Simulation summary

crystal  space group  method  V/N [Å^3/atom]
RbMgIrCl₆  P312  r²SCAN  28.3